{"formula": "BaMnOS", "sg": "#11", "case": "under biaxial strain of +2% in the (010) plane", "xc": "DFT (r2SCAN)", "highest zone-centre vibration of the computed cell [cm⁻¹]": 633.8, "largest spin moment on one atom [μB]": 3.900, "energy relative to the unstrained cell [meV/atom]": 7.060, "mean in-plane stress, positive in tension [GPa]": 2.668}
{"formula": "MnP2", "sg": "#191", "xc": "DFT (PBEsol)", "remark": "not the ground state", "highest zone-centre vibration of the computed cell [cm⁻¹]": 187.7, "largest spin moment on one atom [μB]": 2.882}
{"formula": "As2Ga2P2SiZn", "sg": "#42", "xc": "DFT (r2SCAN)", "highest zone-centre vibration of the computed cell [cm⁻¹]": 450.8, "energy of mixing from ZnGa2SiAs4 and ZnGa2SiP4 in the I-42m structure [meV/atom]": 8.128}
{"formula": "Ca2GeO8SiSr2", "sg": "#5", "xc": "DFT (r2SCAN)", "highest zone-centre vibration of the computed cell [cm⁻¹]": 895.0, "energy of mixing from Sr4SiGeO8 and Ca4SiGeO8 in the F222 structure [meV/atom]": -1.778}
{"formula": "Ta3NbAs4", "sg": "C2", "xc": "DFT (r2SCAN)", "highest zone-centre vibration of the computed cell [cm⁻¹]": 288.6, "energy of mixing from TaAs and NbAs in the I41md structure [meV/atom]": -1.375}
{"formula": "Cd2SeS", "sg": "P-4m2", "xc": "DFT (PBEsol)", "highest zone-centre vibration of the computed cell [cm⁻¹]": 270.7, "energy of mixing from CdS and CdSe in the F-43m structure [meV/atom]": 5.752}
{"formula": "ScGe2SbSe4S", "sg": "Cm", "xc": "PET-OMat-S (machine-learned potential)", "highest zone-centre vibration of the computed cell [cm⁻¹]": 275.1}
{"formula": "AgAuGeSe4Zn", "sg": "#82", "xc": "PET-OMAD-S+D3(BJ) (machine-learned potential)", "highest zone-centre vibration of the computed cell [cm⁻¹]": 259.9}
{"formula": "Ga3In3SSe2Te3", "sg": "#1", "xc": "HSE06+D3", "highest zone-centre vibration of the computed cell [cm⁻¹]": 303.0, "energy of mixing from InGaSeTe and InGaSTe in the Cm structure [meV/atom]": -0.240}
{"formula": "AlF9Sc2", "sg": "#164", "xc": "DFT (r2SCAN)", "highest zone-centre vibration of the computed cell [cm⁻¹]": 698.8, "energy of mixing from AlF3 and ScF3 in the Pm-3m structure [meV/atom]": -0.614}
{"formula": "Sn3Ge5", "sg": "I-42m", "xc": "GFN1-xTB (tight binding)", "highest zone-centre vibration of the computed cell [cm⁻¹]": 222.1}
{"formula": "ordered BaAs1.25P1.75", "sg": "#1", "xc": "DFT (r2SCAN)", "highest zone-centre vibration of the computed cell [cm⁻¹]": 448.8, "energy of mixing from BaP3 and BaAs3 in the P21/c structure [meV/atom]": 18.23}
{"formula": "Mo5Sn", "sg": "#10", "xc": "PET-MAD-S 1.6 (machine-learned potential)", "highest zone-centre vibration of the computed cell [cm⁻¹]": 261.6}
{"formula": "Cl3CsI2Rb4", "sg": "#71", "xc": "hybrid DFT (HSE06)", "highest zone-centre vibration of the computed cell [cm⁻¹]": 130.5, "energy of mixing from CsRb4I5 and CsRb4Cl5 in the Immm structure [meV/atom]": 28.94}
{"formula": "KN4NaTiW", "sg": "#82", "xc": "hybrid DFT (HSE06)", "highest zone-centre vibration of the computed cell [cm⁻¹]": 1048, "energy of mixing from K2TiWN4 and Na2TiWN4 in the I-4 structure [meV/atom]": 22.51}
{"formula": "IO3Rb", "sg": "#160", "case": "keeping the KIO3 lattice", "xc": "DFT (r2SCAN)", "highest zone-centre vibration of the computed cell [cm⁻¹]": 797.0}
{"formula": "HgMgSeTe", "sg": "#25", "xc": "PBEsol+D3", "highest zone-centre vibration of the computed cell [cm⁻¹]": 303.2, "energy of mixing from MgHgTe2 and MgHgSe2 in the P-4m2 structure [meV/atom]": 10.89}
{"formula": "AgAlCuGaO4", "sg": "#82", "xc": "SevenNet-0 (machine-learned potential)", "highest zone-centre vibration of the computed cell [cm⁻¹]": 702.9}
{"formula": "Ga2S3Te2", "sg": "#12", "xc": "SevenNet-0+D3(BJ) (machine-learned potential)", "highest zone-centre vibration of the computed cell [cm⁻¹]": 323.4}
{"formula": "orthorhombic ZnGeN2", "sg": "Pna21", "xc": "DFT (PBEsol)", "highest zone-centre vibration of the computed cell [cm⁻¹]": 760.8}
{"formula": "AsAuCa", "sg": "#63", "xc": "SevenNet-l3i5 (machine-learned potential)", "highest zone-centre vibration of the computed cell [cm⁻¹]": 192.7}
{"formula": "Bi2Ca5O2", "sg": "#123", "xc": "hybrid DFT (HSE06)", "highest zone-centre vibration of the computed cell [cm⁻¹]": 437.4}
{"formula": "C3Ge2Si6Sn", "sg": "#42", "xc": "DFT (PBEsol)", "remark": "doubtful: differences from other cells or methods may come from unequal k-meshes, smearings or other settings", "highest zone-centre vibration of the computed cell [cm⁻¹]": 696.7}
{"formula": "AgNiO2", "sg": "#10", "xc": "PET-OMAD-S (machine-learned potential)", "highest zone-centre vibration of the computed cell [cm⁻¹]": 638.6}
{"formula": "CrNb2CN2", "sg": "Immm", "case": "-3% biaxial strain in the (010) plane", "xc": "PET-OMat-S (machine-learned potential)", "highest zone-centre vibration of the computed cell [cm⁻¹]": 716.5, "energy relative to the unstrained cell [meV/atom]": 30.28, "mean in-plane stress, positive in tension [GPa]": -17.30}
{"formula": "CdAt2", "sg": "P42/nmc", "xc": "rVV10", "highest zone-centre vibration of the computed cell [cm⁻¹]": 147.2}
{"formula": "V2O5", "sg": "P-1", "case": "at 12 GPa", "xc": "DFT (r2SCAN)", "highest zone-centre vibration of the computed cell [cm⁻¹]": 996.3}
{"formula": "Cs4Cu4SeTe3", "sg": "#8", "xc": "hybrid DFT (HSE06)", "highest zone-centre vibration of the computed cell [cm⁻¹]": 297.5, "energy of mixing from CsCuSe and CsCuTe in the Cmcm structure [meV/atom]": 3.464}
{"formula": "SSe2Si2Te", "sg": "#8", "xc": "r2SCAN+D3(BJ)", "highest zone-centre vibration of the computed cell [cm⁻¹]": 547.1, "energy of mixing from Si2SSe3 and Si2STe3 in the Cm structure [meV/atom]": 10.05}
{"formula": "AlAsGa2InSb3", "sg": "#1", "xc": "hybrid DFT (HSE06)", "highest zone-centre vibration of the computed cell [cm⁻¹]": 324.6, "energy of mixing from In3AlSb3As and Ga3AlSb3As in the Cm structure [meV/atom]": 5.983}
{"formula": "CuLa6Ni3", "sg": "#38", "xc": "MACE-MPA-0 (machine-learned potential)", "highest zone-centre vibration of the computed cell [cm⁻¹]": 112.6}
{"formula": "ZrNb2", "sg": "Fmmm", "xc": "PET-OMat-S (machine-learned potential)", "highest zone-centre vibration of the computed cell [cm⁻¹]": 216.6}